MgAl4As4Te (P21)
functional: r²SCAN
calculated energy band gap: 2.3 eV

(311) TaFeRuAl surface (F4̄3m, #216), non-spin-polarized
functional: r²SCAN
remark: may be polar
surface formation energy: 3.5 J m-2

RbHf2W3N6 (P-6m2)
functional: r²SCAN
calculated energy band gap: 0.0 eV

KCa₂Ta₃O₁₀ (P2₁/m, #11)
functional: r²SCAN
average volume per atom: 14 Å³/atom